TASK gives near-interfacial V_O defect with one S atom added, a-HfO2 on a-SiO2 (depth in a-HfO2 = 1.2 Å, relative to interface 1) (remark: one site in one model; a metastable level in HSE06; the defect moves or rebonds away from this site; includes a wider rearrangement of the stack; an unsure charge correction; the same calculation in HSE06 missed its lab check) a transition level above valence band of amorphous HfO2 (+5/+4) of 0.73 eV, a transition level above valence band of amorphous HfO2 (+2/+1) of 1.90 eV and a transition level above valence band of amorphous HfO2 (+1/0) of 0.51 eV.
HISS predicts that vacant O site near the boundary between non-crystalline HfO2 and non-crystalline Al2O3 (site in the amorphous Al2O3 film, 3.0 Å off interface 1, CN = 3 (Al)) (remark: one site in one model; a metastable level in HSE06; the glass itself may hold the carrier; not converged with the cell's size; a lower structure may be missing; the same calculation in HSE06 missed its lab check) has a transition level above valence band of amorphous HfO2 (+2/+1) of 5.38 eV.